First-principles data

Compound	Space group	Case	observed	Functional	Remark	Result
HfCl4 adsorbed on the fluorinated α-Al2O3(0001) surface with a bridging F density of 15.3 nm⁻²	-	0.73 intact molecules per nm²	-	r2SCAN+rVV10	-	total Bader charge summed over the adsorbate atoms, net of nuclear charge 0.03 e; adsorbate-induced shift of the vacuum level 0.05 eV
amorphous GaZnO_x (Ga/Zn = 5/1)	-	Ga atom (bonded to 4 O; 3.66 Å from the defect) at an O vacancy (charge 0; the missing O was bonded to 2 Ga and 1 Zn; nearest metals Ga at 1.6 Å, Ga at 1.8 Å, Zn at 2.5 Å, Ga at 3.0 Å and Ga at 3.3 Å)	-	r2SCAN meta-GGA	not checked against measurements; a learned potential made the glass; with the core hole its sign may differ	Ga 1s BE shift (initial state only) vs. mean Ga BE of the defect-free film 0.11 eV; initial-state Ga 1s core-level shift (CLS) from the same atom's binding energy in the pristine structure 0.11 eV
NbB2	P6/mmm	-	formation enthalpy = -60 kcal/mol (298 K)	PBEsol on r2SCAN geometries	-	E_form -0.79 eV per atom
monoclinic HfZrO4	Pc	substitutional N on the O site, polar orthorhombic phase, Hf and Zr in alternate (001) planes, charge +1, on the O site with 2 Hf at 2.04 to 2.13 Å and 1 Zr at 2.17 Å, atom: Hf with 6 O at 2.03 to 2.18 Å and 1 N at 2.20 Å, 2.2 Å from the defect	-	r2SCAN ΔSCF	such values missed their lab check, which had only other elements; the frozen core may make Hf's shifts 10 to 20% too large	ΔEB(Hf 4f) relative to the perfect crystal -0.15 eV; initial-state component of the hafnium 4f XPS chemical shift, referenced to the defect-free host -0.11 eV; screening contribution to the Hf 4f binding-energy shift with respect to the pristine crystal -0.04 eV
pristine Co(0001)	-	reaction Ru(tmm)(CO)3 → C7H5O3Ru* + H* (by C-H scission; Ru(tmm)(CO)3 = tricarbonyl(trimethylenemethane)ruthenium) at a full inhibitor layer of acetylacetone (enol) (bound by Hacac → C5H7O2* + ½ H2; 2.7 per nm²), less one molecule per cell,, A = 1.47 nm², P = 10 Pa	-	transition-state theory on rev-vdW-DF2//r2SCAN+rVV10	not checked against measurements; an unconfirmed saddle; the inhibitors move aside, over an unknown barrier; with estimated vibrations	Arrhenius parameter Ea for the rate constant from the adsorbed state at 250 °C 0.70 eV; log10(k/s⁻¹) from the adsorbed state at 250 °C 6.1; log10 of the fraction of impinging molecules that react at 250 °C 0.0
regular network O atom close to the interface of amorphous SiO2 on amorphous InGaZnO4	-	4.2 Å into the amorphous InGaZnO4 from interface 1, total charge +1, reaction: O-H → H on another O, sought towards the channel's middle	-	HISS	one path at one site in one model; not checked against measurements	barrier height for the reverse reaction 0.44 eV
bond-breaking step N2H4* → NH2NH* + hydrogen adatom on rhodium (111) with a preadsorbed CH2CHCH2 density of 2.0 nm⁻²	-	periodic surface cell of 1.01 square nanometres	-	harmonic transition-state theory on RPBE//rev-vdW-DF2	-	200 °C forward rate constant, log10(k/s⁻¹) 3.8; 300 °C forward rate constant, log10(k/s⁻¹) 5.2; 400 °C forward rate constant, log10(k/s⁻¹) 6.2; log10 of the reverse rate constant in s⁻¹ at 300 °C, per site at unit coverages 4.3
SiH(NMe2)3 adsorbed on Ge(100)-(2×1), with one H on each dimer atom	-	coverage 0.78 per nm², intact	-	r2SCAN+rVV10	not checked against measurements	adsorption energy (negative if bound) -0.62 eV
beta-Si3N4	-	substitutional As on the N site, charge -1, spin 1/2, on the N site with 3 Si at a mean 1.74 Å, about C1 symmetry, nucleus: Si with 4 N at 1.72 to 1.80 Å and 1 Si at 2.44 Å, 2.44 Å from the atom with the most spin	-	DD-PBE0 on HSE06 geometries	this charge is never the stable one; the isotropic part lacks core polarization	isotropic ²⁹Si hyperfine parameter A_iso -33.7 MHz; anisotropic HF interaction constant b for ²⁹Si (defined by A∥ = a + 2b) -17.0 MHz
N2O adsorbed on AlN(0001), with NH2 on three in four of the top Al atoms and NH3 on the rest	-	coverage 1.00 per nm², intact	-	ωB97M-V//r2SCAN+rVV10	not checked against measurements; the slab has an unscreened polarization field	adsorption energy (negative if bound) -0.22 eV
Cl-covered Si(001)-2×1, strained by −3.0% in its plane	-	reaction SiCl2(g) + Cl* → SiCl3* (insertion in a surface bond) at a surface Si atom, 2.22 nm² cell	-	transition-state theory on ωB97M-V//r2SCAN+rVV10	not checked against measurements	lg(k/s⁻¹), adsorbed state → TS, at 800 °C 8.4
acid hydrolysis of the Si–Si bond in the silicon cluster model Si(SiH3)(OH)2-SiH3 by H3O⁺ in aqueous solution	-	adduct-free direct pathway, 1 M etchant, 3 added explicit waters	-	DLPNO-CCSD(T)/CBS//B3LYP-D4 plus ωB97M-V/SMD solvation	this method missed its lab check; the change with temperature is unreliable; probably too high, as the hydronium must stay beside the bond	log10 k (Eyring, per bond, k in s⁻¹, 80 °C, 1 M etchant) -11.1; log10 k (Eyring, per bond, k in s⁻¹, 160 °C, 1 M etchant) -8.7